Calculated properties

Within HSE06, the In(Cd)–Ga(Cd) pair in sphalerite-type CdTe is found to have a defect magnetic moment μ in the q = +2 state of 0 μB and a defect magnetic moment μ in the q = 0 state of 0 μB.
Within r²SCAN+rVV10, RbTaOBr₄ (C2, No. 5) is found to have a hull distance of 2 meV atom⁻¹, an atomisation energy per atom of 4.33 eV per atom, a calculated density of 5.15 g cm⁻³ and a heat of formation with spin-orbit effects included of -1.763 eV per atom.
Within r2SCAN, a (1 0 0) slab of cubic SrSnO₃ (Pm3̄m, No. 221) (terminated by SrO over SnO₂, from the bulk band edges) is found to have a CBM depth below vacuum of 2.5 eV.
The (11-22) surface of HfPdGa (P-62c) (ending in half a plane of Pd over HfPd) was studied in r2SCAN, where its work function Φ equals 4.1 eV.